Calculated properties

optB88-vdW on rev-vdW-DF2 geometries predicts that an ordered monolayer of the thiol C18H38S (R-SH → RS* + ½ H2, R = octadecyl) on bare WC(0001), ending in W (packing density 4.55 molecules/nm², 1 per supercell) (remark: this kind of calculation missed its lab check; such changes were mostly too negative; noisy by about 0.05 eV) has a Φ_coated − Φ_uncoated of -2.23 eV.